DFT results

Task: estimate the r2SCAN meta-GGA result for monoclinic ordered AgAlTe₀.₅Se₁.₅ in No. 5.
Answer: energy of formation -0.66 eV per atom

Q: What does r2SCAN meta-GGA give for hexagonal IrMgB in No. 180?
A: The energy of formation is -0.51 eV per atom.

Q: What does r2SCAN meta-GGA give for Ta2Nb3B6 in Cmmm?
A: The energy of formation is -0.85 eV per atom.

Task: estimate the r2SCAN meta-GGA result for Nb5Pt3 in P63/mcm.
Answer: energy of formation -0.44 eV per atom

Q: What does r2SCAN meta-GGA give for BaTi4O6 in P4/mmm?
A: The energy of formation is -3.02 eV per atom.

Task: estimate the r2SCAN meta-GGA result for Bi12Ta3WO28 in P1.
Answer: energy of formation -1.82 eV per atom

Task: estimate the r2SCAN meta-GGA result for tetragonal Zn₂GeO₄ (zinc germanate) in No. 91.
Answer: energy of formation -1.75 eV per atom

Q: What does r2SCAN meta-GGA give for orthorhombic NbCa₂O₄ in No. 55?
A: The energy of formation is -3.08 eV per atom.

Task: estimate the r2SCAN meta-GGA result for rhombohedral Ta₁₄Zr₂₁C₃₅O in No. 146 (without spin polarization).
Answer: energy of formation -0.90 eV per atom

Q: What does r2SCAN meta-GGA give for orthorhombic GaY₄Ge₃ in No. 25?
A: The energy of formation is -0.94 eV per atom.

Q: What does r2SCAN meta-GGA give for monoclinic Rb₂SiS₃ in No. 12?
A: The energy of formation is -1.31 eV per atom.

Task: estimate the r2SCAN+rVV10 result for orthorhombic Hf₅Sc₅Si₆ in No. 38.
Answer: energy of formation -0.78 eV per atom

Q: What does r2SCAN meta-GGA give for tetragonal Nb₄Ba₄O₁₁ in No. 123?
A: The energy of formation is -2.94 eV per atom.

Q: What does r2SCAN meta-GGA give for tetragonal Ag₉Mg₂Ba in No. 141?
A: The energy of formation is -0.13 eV per atom.

Task: estimate the r2SCANh result for orthorhombic GaIr₂ in No. 62.
Answer: energy of formation -0.28 eV per atom

Task: estimate the r2SCAN meta-GGA result for orthorhombic Pt₆Fe₅Ge in No. 71.
Answer: energy of formation -0.33 eV per atom

Q: What does r2SCAN meta-GGA give for Li5GeAs3 in C2/m (no spin)?
A: The energy of formation is -0.66 eV per atom.

Q: What does r2SCAN+rVV10 give for BiMg2FeO6 in R3?
A: The energy of formation is -1.98 eV per atom.

Q: What does r2SCAN+rVV10 give for Na3AlP2 in Ibam?
A: The energy of formation is -0.65 eV per atom.

Q: What does r2SCAN meta-GGA give for tetragonal CoMn₂B₂ in No. 127?
A: The energy of formation is -0.40 eV per atom.

Q: What does r2SCAN+rVV10 give for monoclinic ZnSbO₂Cl in No. 11?
A: The energy of formation is -1.49 eV per atom.

Q: What does r2SCAN+rVV10 give for monoclinic Y₂O₄ in No. 12?
A: The energy of formation is -3.30 eV per atom.

Q: What does r2SCAN+rVV10 give for CuAl2-type NiTa₂ in No. 140?
A: The energy of formation is -0.26 eV per atom.

Task: estimate the r2SCAN meta-GGA result for monoclinic Bi₂Au₂Ba in No. 11.
Answer: energy of formation -0.57 eV per atom